crystal  space group  system  method  remark  CBM depth below vacuum [eV]  lab value
Si3H  -  2D form, with Cl for the outermost H  r²SCAN  -  4.75  -
rhombohedral WSTe  #160  2D form, 1 layer  GGA-PBE  doubtful  3.01  -
alpha-cristobalite SiO2  #96  (001)-oriented surface, 5.3 Å film  PBE+rVV10L  -  4.66  SiO2 (amorphous): electron affinity 0.9 eV (300 K, approximate)
rhombohedral NaYF4  #166  (11-20)-oriented surface, 3.8 Å film  LDA  -  1.79  -
rhombohedral ordered ZnS0.5Se0.5  #160  (11-20)-oriented surface, 3.9 Å film  PW91  -  3.32  -
ordered Zr0.5Ti0.5SnS4  -  2D form  HSE06  -  6.15  -
2H-SnS2  -  2D form, 4 layers  PBE0@PBE  -  4.67  SnS2 (P-3m1): electron affinity 4.16 eV (single crystal, 300 K, slight surface contamination, possible band bending, XPS and IPES)
In2O3  Pbcn  (010) surface, 5.6 Å film  GGA-PBE  -  5.66  In2O3 (Ia-3): electron affinity 4.5 eV